Crystal	Case	Functional	Remark	Isotropic ¹³C hyperfine coupling a [MHz]	Axial ¹³C hyperfine coupling b (A∥ = a + 2b) [MHz]	Net spin on the atom (in its Voronoi cell) [electrons]	Net s spin on the atom (in its PAW sphere) [electrons]	Net p spin on the atom (in its PAW sphere) [electrons]
4H-SiC	Co substitutional on Si (Co$_{Si}$), 4H polytype, charge 0, spin 1/2, on the hexagonal site of Si, about Cs symmetry, nucleus: C with 3 Si at 1.85 Å and 1 Co at 1.96 Å, 1.96 Å from the atom with the most spin	HSE06	may be spin-contaminated	33.6	10.8	0.079	0.005	0.029